G0W0@ωB97X-D3(BJ)//ωB97X-D3(BJ) gives gaseous Ru(acac)(cod) (name: (acetylacetonato)(1,5-cyclooctadiene)ruthenium) (remark: not checked against measurements) a binding energy of occupied level 37 (counted from the highest, with levels of like energy grouped) of 21.1 eV, a binding energy of occupied level 38 (counted from the highest, with levels of like energy grouped) of 21.7 eV, a binding energy of occupied level 39 (counted from the highest, with levels of like energy grouped) of 22.4 eV, a binding energy of occupied level 40 (counted from the highest, with levels of like energy grouped) of 23.9 eV, a binding energy of occupied level 41 (counted from the highest, with levels of like energy grouped) of 24.4 eV and a binding energy of occupied level 42 (counted from the highest, with levels of like energy grouped) of 25.6 eV.
G0W0@ωB97X-D3(BJ)//ωB97X-D3(BJ) gives gaseous CoCp(CO)(py) (name: carbonyl(cyclopentadienyl)(pyridine)cobalt) (remark: not checked against measurements; a ground state's spin is unsure) a binding energy of occupied level 37 (counted from the highest, with levels of like energy grouped) of 21.2 eV, a binding energy of occupied level 38 (counted from the highest, with levels of like energy grouped) of 21.6 eV, a binding energy of occupied level 39 (counted from the highest, with levels of like energy grouped) of 24.8 eV, a binding energy of occupied level 40 (counted from the highest, with levels of like energy grouped) of 25.9 eV, a binding energy of occupied level 41 (counted from the highest, with levels of like energy grouped) of 26.1 eV and a binding energy of occupied level 42 (counted from the highest, with levels of like energy grouped) of 29.8 eV.